| Crystal | Space group | System | Functional | Result |
|---|---|---|---|---|
| Zr₂TiTe₆ | #12 | - | revTPSS | calculated band gap E_g 0.00 eV |
| MgHfO₃ (magnesium hafnate) | #161 | - | HLE16 | direction-averaged optical dielectric constant 3.754; n_∞ (orientational average) 1.938; linear birefringence (e-ray index minus o-ray index) -0.020 |
| InAl₂N₃ | #164 | under 6 GPa pressure | DFT (r2SCAN) | lattice parameter a 2.977 angstrom; unit-cell edge length c 7.398 angstrom; ρ 6.165 g/cm³; ⟨d_NN⟩ 2.079 angstrom; minimum first-shell coordination distance d_min of In 2.251 angstrom; maximum distance from In to its first-shell neighbors 2.251 angstrom |
| half-Heusler ZrRhBi | - | +2% equibiaxial strain in (001), other strain components zero | DFT (r2SCAN) | calculated direct band gap 1.092 eV |